First-principles data

NbNi [#123], (101) surface plane, 13.2 Å thin film
functional: r²SCAN+rVV10
density of states within about 0.2 eV of the Fermi energy: 1.058 states/eV per atom

Ca4Sb2S [#122], bismuth-on-antimony substitution, 1 of 8 replaced
functional: hybrid DFT (HSE06)
unit-cell edge length a: 9.161 Å
length of lattice vector c: 9.569 Å
⟨d_NN⟩ (dopant site, 8-fold coordination): 3.269 Å
ΔV_atom/V_atom: 0.797 %